Calculated properties

* titanium aluminum nitride (Ti₂AlN) in P6₃/mmc, bound F–vacancy pair, with the vacancy on the Ti site,: r2SCAN meta-GGA (remark: not checked against measurements) base-10 logarithm of the number of vacancies per host atom needed to bind half of the fluorine atoms at 100 °C -14.0, base-10 logarithm of the number of vacancies per host atom needed to bind half of the fluorine atoms at 400 °C -8.0, base-10 logarithm of the number of vacancies per host atom needed to bind half of the fluorine atoms at 800 °C -5.3